Computed values

amorphous InGaZnO4 with a low mass density of 4.75 g cm⁻³, O atom (bonded to 1 In, 2 Ga and 1 Zn; to 1 In and 2 Ga without the defect; 2.86 Å from the defect) at interstitial H (charge -1; as H on metal; nearest metals Ga at 1.5 Å, Ga at 3.2 Å and In at 4.0 Å); r2SCAN (remark: such values missed their lab check; a learned potential made the glass; usually not the lowest form at this charge); ¹⁷O quadrupolar coupling constant C_Q: 1.81 MHz; quadrupolar asymmetry parameter η_Q: 0.73